formula & symmetry & system & theory & remark & principal component of A(¹⁷O) with the smallest absolute value [MHz] & ¹⁷O principal hyperfine coupling constant (middle by magnitude) [MHz] & largest-magnitude principal value of the ¹⁷O hyperfine tensor [MHz] & core-polarization contribution to the ¹⁷O isotropic hyperfine coupling constant [MHz] \\
\hline
m-HfO$_{2}$ & - & La–Li defect pair (La$_{Hf}$–Li$_{i}$), charge +1, spin 1/2, about C1 symmetry, nucleus: O with 3 Hf at 2.03 to 2.13 Å, 2.74 Å from the atom with the most spin & HSE06 & - & -0.10 & -0.25 & -12.4 & 3.22 \\
MgO & Fm-3m & Tc on Mg's site, charge +3, spin 1, about D4h symmetry, nucleus: O with 1 Tc at 2.01 Å and 5 Mg at 2.16 to 2.28 Å, 2.01 Å from the atom with the most spin, mean of 2 alike & HSE06 & - & 6.40 & -8.00 & -8.00 & 6.22 \\
θ-Al$_{2}$O$_{3}$ & - & vacancy–H defect pair (V$_{Al}$–H$_{i}$), charge 0, spin 1, on the Al site with 4 O at a mean 1.77 Å, about C1 symmetry, nucleus: O with 4 Al at 1.80 to 2.03 Å, 2.64 Å from the atom with the most spin & HSE06 & - & -0.55 & -0.60 & -8.89 & 2.11 \\
Si$_{2}$N$_{2}$O & Cmc2$_{1}$ & Ni dopant on a Si site, charge -2, spin 1, about C1 symmetry, nucleus: O with 1 Si at 1.57 Å and 1 Ni at 1.88 Å, 1.88 Å from the atom with the most spin & HSE06 & - & -11.0 & -14.6 & -20.0 & 2.70 \\
tetragonal TiSrO$_{3}$ & I4/mcm & Tc dopant on a Ti site, charge -1, spin 1, about C2h symmetry, nucleus: O with 2 Ti at 1.92 to 1.98 Å and 3 Sr at 2.74 to 2.78 Å, 4.39 Å from the atom with the most spin, mean of 4 alike & HSE06 & some of the distortion may be the host's own & -0.29 & -0.32 & -1.40 & 0.35 \\
monoclinic ZrO2 & P21/c & Al on Zr's site next to Ta on Zr's site, charge +1, spin 1/2, about C1 symmetry, nucleus: O with 1 Al at 2.07 Å and 2 Zr at 2.31 to 2.36 Å, with the most spin & HSE06 & a lower, rearranged state exists & 78.9 & 79.8 & -308 & 111 \\
HfSiO4 & I41/amd & Cu on Hf's site, charge -1, spin 1, about C2v symmetry, nucleus: O with 1 Si at 1.63 Å and 2 Hf at 2.13 to 2.29 Å, 4.44 Å from the atom with the most spin, mean of 2 alike & HSE06 & - & -0.51 & -0.55 & -4.13 & 0.90 \\
rutile GeO$_{2}$ & P4$_{2}$/mnm & Cd dopant on a Ge site, charge 0, spin 1, about D2h symmetry, nucleus: O with 2 Ge at 1.84 Å and 1 Cd at 2.04 Å, 2.04 Å from the atom with the most spin, mean of 2 alike & HSE06 & - & -13.4 & -14.1 & -67.2 & 14.7 \\
HfZrO4 & Pc & Al on Zr's site next to Ta on Hf's site, polar orthorhombic phase, Hf and Zr in alternate (001) planes, charge +1, spin 1/2, about C1 symmetry, nucleus: O with 1 Ta at 2.04 Å and 2 Zr at 2.04 to 2.33 Å, 2.67 Å from the atom with the most spin & HSE06 & a lower, rearranged state exists & -0.52 & -0.69 & -26.6 & 7.19 \\
rutile SnO$_{2}$ & - & In–In defect pair (In$_{Sn}$–In$_{Sn}$), charge 0, spin 1, about Cs symmetry, nucleus: O with 1 Sn at 2.13 Å and 2 In at 2.23 to 2.25 Å, with the most spin & HSE06 & - & 41.4 & 42.3 & -158 & 57.2 \\
ZnGaInO$_{4}$ & P2/m & Sn–Zn defect pair (Sn$_{Ga}$–Zn$_{Ga}$), Ga and Zn ordered in rows, charge +1, spin 1/2, about C1 symmetry, nucleus: O with 2 Ga at 1.90 to 2.15 Å and 2 Zn at 1.97 to 2.02 Å, 2.65 Å from the atom with the most spin & HSE06 & - & -0.79 & -0.86 & -29.2 & 7.79 \\
low quartz (SiO$_{2}$) & - & Ga–Li defect pair (Ga$_{Si}$–Li$_{i}$), charge -1, spin 1/2, about C1 symmetry, nucleus: O with 1 Si at 1.58 Å, 1 Li at 1.80 Å and 1 Ga at 2.11 Å, 2.11 Å from the atom with the most spin & HSE06 & this charge is never the stable one & -128 & -128 & -190 & 14.6 \\
β-Ga$_{2}$O$_{3}$ & - & Li–N defect pair (Li$_{Ga}$–N$_{O}$), charge +1, spin 1, on the Ga site with 4 O at a mean 1.84 Å and the O site with 3 Ga at a mean 1.91 Å, about C1 symmetry, nucleus: O with 3 Ga at 1.84 to 1.92 Å, 2.61 Å from the atom with the most spin & HSE06 & - & -5.56 & -5.93 & -12.6 & 1.61 \\
bixbyite Y$_{2}$O$_{3}$ & - & oxygen–yttrium divacancy (V$_{O}$–V$_{Y}$), charge 0, spin 1/2, on the Y site with 6 O at a mean 2.28 Å, about C1 symmetry, nucleus: O with 3 Y at 2.18 to 2.21 Å, 3.18 Å from the atom with the most spin & HSE06 & this charge is never the stable one & -0.09 & -0.31 & -13.1 & 3.61 \\
cubic In$_{2}$O$_{3}$ & - & N in an interstitial position, charge +2, spin 1/2, about C1 symmetry, nucleus: O with 1 N at 1.34 Å and 2 In at 2.27 to 2.32 Å, 1.34 Å from the atom with the most spin & HSE06 & - & 9.16 & 11.8 & -74.0 & 21.5 \\